## Be1 K2 O2 [P2₁/c, No. 14]
r²SCAN results
highest polar LO phonon frequency: 1124 cm^-1

## Cu1 P1 S3 [C2/m, No. 12]
r²SCAN results
highest polar LO phonon frequency: 592 cm^-1

## Mg1 Se4 V2 [C2/m, No. 12]
r²SCAN and PBEsol+U results
highest polar LO phonon frequency: 321 cm^-1

## Mo2 Nd2 O7 [I4₁/a, No. 88]
r²SCAN+U and HSE06 results
highest polar LO phonon frequency: 655 cm^-1

## Sr1 Te4 Y2 [P2/m, No. 10]
r²SCAN and r²SCAN+rVV10 results
highest polar LO phonon frequency: 206 cm^-1

## La1 O8 P2 V1 [C2, No. 5]
r²SCAN+U and HSE06 results
highest polar LO phonon frequency: 1207 cm^-1

## Hf1 O4 Sr2 [P4₂/ncm, No. 138]
r²SCAN results
highest polar LO phonon frequency: 694 cm^-1

## Sb2O2(CO3) [Cm]
r²SCAN and r²SCAN+rVV10 results
highest polar LO phonon frequency: 1571 cm^-1

## F6 Ti1 Tl2 [P3̄m1, No. 164]
r²SCAN results
highest polar LO phonon frequency: 642 cm^-1

## AgC₃N₂H₆S [P1̄, No. 2]
r²SCAN and r²SCAN+rVV10 results
highest polar LO phonon frequency: 3497 cm^-1

## Ca1 F5 W1 [C2/c, No. 15]
r²SCAN+U and HSE06 results
highest polar LO phonon frequency: 625 cm^-1

## titanium tetrafluoride [P1̄, No. 2]
r²SCAN and r²SCAN+rVV10 results
highest polar LO phonon frequency: 850 cm^-1